At the r2SCAN+SOC level, Ga1 Nb6 Pt1 in #200 shows a ΔHf of -0.36 eV per atom.
According to PBEsol, Al2GaP3 in R3 has a ΔHf of -0.52 eV per atom.